Computed values

DFT-r2SCAN run on K3Cu8Te2S4 in C2/m, monoclinic finished: mean Bader atomic volume of potassium = 20.4 Å3, mean Bader atomic volume of copper = 13.0 Å3, mean Bader atomic volume of tellurium = 35.1 Å3, mean Bader atomic volume of sulfur = 25.3 Å3